DFT results

At the r2SCAN level, ZnO (space group P63mc) doped with 1.2×10²¹ cm⁻³ P (2.78% of the Zn sublattice) (neutral dopant superlattice, lattice fixed at the undoped r2SCAN value, C_s site, without SOC) (remark: not checked against measurements; another form is close in energy, and other methods may prefer it) shows a doping-induced shift of the lowest level of the split conduction band edge of -0.966 eV, a spectral weight of the lowest level of the split conduction band edge of 21 %, a shift of the second-lowest split CBM level upon doping of 0.291 eV and a spectral weight of the second-lowest level formed by splitting of the conduction band edge E_c of 71 %.

According to r2SCAN, heavily sulfur-doped AlSb (F-43m, 1.1×10²¹ dopant atoms/cm³ on 6.25% of the antimony sites) (periodic doping, neutral charge state, lattice vectors held at pristine r2SCAN+rVV10 values, SOC off) (remark: not checked against measurements; its carriers are neither clearly free nor bound; the conduction band edge is ill-defined) has a doping-induced shift of the lowest level of the split conduction band edge of -0.179 eV, a spectral weight of the lowest level of the split conduction band edge of 52 %, a shift of the second-lowest split CBM level upon doping of 0.056 eV and a spectral weight of the second-lowest level formed by splitting of the conduction band edge E_c of 40 %.

According to r2SCAN, GaSb (F-43m) with S replacing 3.12% of the Sb atoms (5.5×10²⁰ cm⁻³) (periodic doping, neutral charge state, lattice vectors held at pristine r2SCAN+rVV10 values, SOC off) (remark: not checked against measurements) has a doping-induced shift of the lowest level of the split conduction band edge of -0.397 eV, a spectral weight of the lowest level of the split conduction band edge of 51 %, a shift of the second-lowest split CBM level upon doping of 0.097 eV and a spectral weight of the second-lowest level formed by splitting of the conduction band edge E_c of 43 %.

According to LAK on r²SCAN geometries, GaP (F-43m) with Ge on 1.56% of the Ga sites (3.9×10²⁰ cm⁻³) (periodic array of neutral dopants, at the undoped r2SCAN lattice, no spin-orbit coupling) (remark: not checked against measurements; its carriers are neither clearly free nor bound; the conduction band edge is ill-defined) has a ΔE on doping of the lowest split CBM level (minority spin) of -0.098 eV, a spectral weight of the lowest component of the split conduction band minimum in the minority-spin channel of 58 %, a doping-induced shift of the second-lowest level of the split conduction band edge (minority spin) of 0.048 eV and a spectral weight of the 2nd-lowest sublevel of the split CB edge for minority spin of 37 %.